* Zr4SnSe6Te4 in P3m1: rev-vdW-DF2 formation energy -0.98 eV per atom
* orthorhombic V4Pt in Fmmm, under an applied pressure of 12 GPa: HSE bulk modulus 275 GPa
* monoclinic Sr2Ge3Se8 in C2/m: HSE calculated band gap 0.52 eV
* CdZn3Se2Te2 in R3m: DD-r2SCANH calculated smallest direct gap 1.744 eV